Simulation summary

amorphous InGaZnO4, O atom (bonded to 2 In and 1 Zn; 3.30 Å from the defect) at an O vacancy (charge +2; the missing O was bonded to 2 In and 1 Zn; nearest metals In at 2.2 Å, Ga at 2.4 Å, Zn at 2.7 Å, Ga at 3.0 Å and In at 3.0 Å) by r2SCAN (remark: not checked against measurements; a learned potential made the glass; without the cell's charged background, about 0.2 eV higher per unit of positive charge; with the core hole its sign may differ) -> initial-state O 1s core-level binding energy shift relative to the O average in the defect-free film -0.53 eV, initial-state contribution to the O 1s binding energy shift, referenced to the same atom with no defect present 0.11 eV